First-principles data

| compound | case | method | remark | ²H quadrupolar coupling constant (C_Q) [MHz] | electric-field-gradient (EFG) asymmetry η |
|---|---|---|---|---|---|
| low-density a-InGaZnO₄ (ρ = 5.53 g/cm³) | H atom (neighbours Zn at 1.64 Å (which has 1 O), Ga at 1.70 Å (3 O); nearest O at 2.54 and 2.77 Å) at an O vacancy holding one H (charge -1; as H on metal; the missing O was bonded to 1 Ga and 2 Zn; nearest metals Zn at 1.8 Å, Zn at 2.5 Å, Ga at 2.7 Å, Zn at 3.4 Å and Ga at 3.8 Å) | HSE06 on r2SCAN geometries | such values missed their lab check, which had only other elements; a learned potential made the glass; metals trap two of the electrons, and in HSE06 such forms are almost never as stable as charge +1 | 0.058 | 0.71 |